Simulation summary

Calculations on Sc$_6$YGa$_3$N$_{10}$ [Amm2, #38] with PET-MAD-S 1.6 (machine-learned potential) (remark: doubtful: the cell and its end members may not have kept one structure) yield an enthalpy of mixing ΔH$_{mix}$ from the I4/mmm end members Sc$_3$Ga$_2$N$_5$ and Sc$_3$Y$_2$N$_5$ of 50.4 meV per atom.